Simulation summary

Task: estimate the r2SCAN result for the recoil ejection of F from the surface of bare m-HfO2(-111) surface with HF added (0.8 per nm²) (F bonded to 2 Hf atoms of the slab and 0.81 Å lower than the highest atom, initial velocity along the outward normal, 1.31 nm² supercell, T = 0 K) (remark: not checked against measurements).
Answer: ΔE for removal of neutral F to infinity (all atoms frozen) 7.50 eV

Q: What does RPBE on r2SCAN geometries give for the recoil ejection of O from the surface of α-quartz SiO2(10-10) with 7.6 vicinal silanols per nm² (O bonded to 2 Si atoms of the slab and 1.12 Å lower than the highest atom, initial velocity along the outward normal, 1.31 nm² supercell, T = 0 K) (remark: not checked against measurements)?
A: The ΔE for removal of neutral O to infinity (all atoms frozen) is 8.70 eV.

Q: What does r2SCAN give for the recoil ejection of F from the surface of H-passivated Si0.5Ge0.5(100)-2×1 (one H on every dimer atom) after an uptake of 3.3 HF/nm² (momentum imparted along the outward normal to the topmost atom, F, held to the surface by 1 F-Si bond, 1.22 nm² surface cell at 0 K) (remark: not checked against measurements)?
A: The ΔE for removal of neutral F to infinity (all atoms frozen) is 6.70 eV.

Task: estimate the r2SCAN+rVV10 on r2SCAN geometries result for the recoil ejection of H from the surface of AlN(10-10), with one OH on each top Al and one H on each top N (kick along the outward normal to the H atom, which has 1 H-O bond to the surface and is outermost, 0.93 nm² cell at 0 K) (remark: not checked against measurements).
Answer: ΔE for removal of neutral H to infinity (all atoms frozen) 5.54 eV

Q: What does r2SCAN+rVV10 on r2SCAN geometries give for the recoil ejection of Ga from the surface of β-phase Ga2O3(010), clean and reconstructed (Ga bonded to 4 O atoms of the slab and 0.29 Å lower than the highest atom, initial velocity along the outward normal, 1.37 nm² supercell, T = 0 K) (remark: not checked against measurements)?
A: The ΔE for removal of neutral Ga to infinity (all atoms frozen) is 11.38 eV.

Task: estimate the PBEsol on r2SCAN geometries result for the recoil ejection of GeCl3 from the surface of bare buckled-dimer Ge(100)-p(2×2) + Cl (9.4 nm⁻²) (recoil group: whole GeCl3, direction: outward normal, surface attachment: 1 Ge-Ge bond, depth of group's Ge below highest atom: 1.39 Å, cell: 1.28 nm², temperature: 0 K) (remark: the same calculation in r2SCAN missed its lab check on differences between elements' cohesive energies).
Answer: energy to remove a neutral GeCl3 fragment to infinity without any relaxation 2.14 eV

Q: What does RPBE on r2SCAN geometries give for the recoil ejection of Cl from the surface of initially bare Al(111), then modified (added Cl: 14.5 per nm²) (kick along the outward normal to the Cl atom, which has 1 Cl-Al bond to the surface and is outermost, 0.83 nm² cell at 0 K) (remark: the same calculation in r2SCAN missed its lab check on differences between elements' cohesive energies)?
A: The ΔE for removal of neutral Cl to infinity (all atoms frozen) is 4.63 eV.

Task: estimate the r2SCAN+rVV10 on r2SCAN geometries result for the recoil ejection of F from the surface of Si(111) with singly terminated top-layer atoms (7.8 per nm² carrying F instead of Cl, any others keeping Cl) (momentum imparted along the outward normal to the topmost atom, F, held to the surface by 1 F-Si bond, 1.15 nm² surface cell at 0 K) (remark: the same calculation in r2SCAN missed its lab check on differences between elements' cohesive energies).
Answer: ΔE for removal of neutral F to infinity (all atoms frozen) 5.77 eV

Task: estimate the r2SCAN+rVV10 on r2SCAN geometries result for the recoil ejection of RuO from the surface of O/Ru(10-10) at a coverage of 13.1 atoms/nm² (whole RuO group kicked away from the surface along its normal, ligands shared with neighbours included, 8 Ru-Ru, 2 Ru-O and 2 O-Ru surface bonds, Ru 1.59 Å below the topmost atom, 0.92 nm² slab cell at 0 K) (remark: the same calculation in r2SCAN missed its lab check on differences between elements' cohesive energies).
Answer: energy to remove a neutral RuO fragment to infinity without any relaxation 9.73 eV

Q: What does RPBE on r2SCAN geometries give for the recoil ejection of Zr from the surface of initially bare monoclinic ZrO2(-111), then modified (O replaced by 2 Cl: 3.0 per nm²) (kick along the outward normal to the Zr atom, which has 4 Zr-O and 2 Zr-Cl bonds to the surface and lies 2.35 Å below the highest atom, 1.33 nm² cell at 0 K) (remark: not checked against measurements; the free atom's calculated spin isn't the real one's)?
A: The ΔE for removal of neutral Zr to infinity (all atoms frozen) is 20.45 eV.

Task: estimate the r2SCAN result for the recoil ejection of HF from the surface of HF-modified β-Si3N4(0001) (6.0 NH2 and 6.0 NH per nm², plus 1.3 added HF per nm²) (centre-of-mass kick of HF away from the surface along its normal, not covalently bonded, F lying 0.94 Å below the highest atom, 1.50 nm² cell, 0 K) (remark: not checked against measurements).
Answer: energy to remove a neutral HF fragment to infinity without any relaxation 1.50 eV

Q: What does r2SCAN+rVV10 on r2SCAN geometries give for the recoil ejection of InF from the surface of amorphous InGaZnO4 after 0.9 per nm² O-to-2 F replacements on the bare surface (kick along the outward normal to the group InF as a whole with ligands that it shared with its neighbours, which has 3 In-O and 1 F-Ga bonds to the surface and whose In lies 1.10 Å below the highest atom, 1.16 nm² cell at 0 K) (remark: not checked against measurements; a learned potential made the glass)?
A: The energy to remove a neutral InF fragment to infinity without any relaxation is 7.57 eV.